Compound	Case	Theory	Remark	Size of the change in the vacuum-level discontinuity caused by doping [eV]
slab model of the monoclinic HfO2 (-111) surface (P21/c, free-standing, 6 cation layers)	with 2 H2O taken up on each face, doped with 2 N for O and 1 O vacancy per 44 Å² cell, dopants in the middle layers	LDA on r2SCAN+rVV10 geometries	not checked against measurements; sensitive to the arrangement of H	0.27
slab model of the monoclinic ZrO2 (-111) surface (P21/c, free-standing, 6 cation layers)	2 H2O adsorbed per face, 2 La for Zr and 1 O vacancy per 44 Å² cell, dopants in the middle layers	r2SCAN on r2SCAN+rVV10 geometries	not checked against measurements; sensitive to the arrangement of H	0.32